Calculated properties

(Zn, Ta)-codoped w-GaN with Zn on 16.7% and Ta on 8.33% of cation sites, stress-free, one quasi-random Ga36Zn8Ta4N48 cell, single domain by PBEsol (remark: the same calculation in r2SCAN+rVV10 missed its lab check) => d33 3.8 pm/V, d31 -1.7 pm/V, d15 -3.0 pm/V, effective thin-film piezoelectric constant d33,f, clamped in plane, along c 2.69 pm/V
hexagonal wurtzite Al0.75Sc0.25N with 2.08% anion-site P doping, stress-free, one quasi-random Al36Sc12PN47 cell, single domain by LDA (remark: the same calculation in r2SCAN+rVV10 missed its lab check) => d33 17.8 pm/V, d31 -6.5 pm/V, d15 -2.7 pm/V, effective thin-film piezoelectric constant d33,f, clamped in plane, along c 10.48 pm/V